Compound  Case  Functional  Remark  Result
Si<sub>0.5</sub>Ge<sub>0.5</sub>(100) surface with OH bound to the Si atom and H to the Ge atom of each dimer, on alternating sides of the row  reacted RuO4 (split into O2Ru (on Ge and Si), O (on Si) and O (on Ge and Si)), coverage 0.82 per nm²  r2SCAN on r2SCAN+rVV10 geometries  one random arrangement of the alloy; other products may be lower  shift of the vacuum level by the adsorbate (relative to the adsorbate-free surface) 0.50 eV
(110) surface of GaAs with one OH group bonded to each outermost gallium and one hydrogen atom to each outermost arsenic  band of the antisymmetric Mo-O stretch of O bonded to Mo (one mode per cell) at the reacting site after the step O-H* + MoO2Cl2 → O-MoO2Cl* + HCl, 1.4 nm² cell  rev-vdW-DF2  the product may have lower forms  harmonic wavenumber 924 cm-1
wurtzite AlN  Li-O pair (Li<sub>Al</sub>–O<sub>N</sub>), charge -1  DFT (r2SCAN)  such values missed their lab check, which had only other elements  initial-state Al 2p binding-energy shift from the perfect crystal (mean over 3 atoms 2.4 Å from the defect's centre) 0.07 eV; initial-state Al 2p binding-energy shift from the perfect crystal (mean over 2 atoms 3.3 Å from the defect's centre) -0.79 eV; initial-state Al 2p binding-energy shift from the perfect crystal (mean over 2 atoms 3.7 Å from the defect's centre) -0.76 eV; initial-state Al 2p binding-energy shift from the perfect crystal (mean over 2 atoms 4.0 Å from the defect's centre) -0.80 eV
O/Ru(0001) at θ = 1/4 ML, hcp hollow sites, (2×2)  band of the rock of CH3 bonded to In (4 modes per cell) at the reacting site after the step InMe3 → InMe2* + Me*, 1.0 nm² cell  r2SCAN+rVV10  such values missed their lab check in r2SCAN+rVV10; the product may have lower forms  harmonic wavenumber of the band's lowest mode 677 cm-1; harmonic wavenumber of the band's highest mode 754 cm-1
reaction Ir(hfac)(CO)2* → Ir(CF3C(O)CC(CF3)O)(CO)2* + H* on Ir(100)  hfac: hexafluoroacetylacetonate  optB88-vdW//rev-vdW-DF2  the same calculation in rev-vdW-DF2 missed its lab check; it probably has a faster way to split  activation barrier from the adsorbed reactant 0.74 eV; energy of the transition state relative to the gas-phase reactant -2.75 eV
wet-chemical Si-Ge bond oxidation in SiGe (Si(GeH<sub>3</sub>)<sub>2</sub>(OH)-GeH<sub>3</sub> cluster) by aqueous H<sub>2</sub>O<sub>2</sub> containing HCl  3 further explicit waters, etchant at 1 mol/L, its parts already together, multistep oxidation  PBE0-D3(BJ)/SMD//B3LYP-D4  this method missed its lab check; the change with temperature is unreliable; a structure keeps a stray imaginary mode; ωB97M-V's barriers for Ge and SiGe are far above those from measured etch rates  log10 of the Eyring rate per bond in s⁻¹ (80 °C, 1 mol/L of preassociated etchant) -3.7
monoclinic HfO<sub>2</sub>  P dopant on an O site, threefold O site, charge -1, P relaxed off the site, no free-carrier scattering, 1e20 defects/cm³, 300 K, relaxation-time approximation  r2SCAN + T-matrix and Boltzmann transport  this method missed its lab check on dopants that give free carriers; the defect's scattering is probably a little low; the host's anharmonic force constants fit less well than usual  phonon frequency (below which 50% of the heat is carried) 2.1 THz; phonon mean free path (below which 50% of the heat is carried) 35 nm
H-capped Si(111) (one H per first-layer Si) functionalized with 0.9 I per nm² by displacement of H  recoil ejection of I from the surface, kick along the outward normal to the I atom, which has 1 I-Si bond to the surface and is outermost, 1.15 nm² cell at 0 K  r2SCAN molecular dynamics  not checked against measurements  outward kinetic energy left to the I once it has escaped (estimated after a recoil of 4.247 eV) 0.19 eV; outward kinetic energy left to the I once it has escaped (estimated after a recoil of 4.641 eV) 0.68 eV